First-principles data

MoSi$_{2}$ (space group I4/mmm), $\mathrm{Mo_{Si}}$ | RPBE + dilute-defect thermodynamics (remark: not checked against measurements; may not be converged with the cell's size) | apparent defect formation energy at 300 °C, stoichiometric composition: 4.85 eV | E$_{f}$^eff (300 °C, 0.2 at.% excess Mo): 0.00 eV | E$_{f}$^eff (300 °C, 0.2 at.% excess Si): 8.02 eV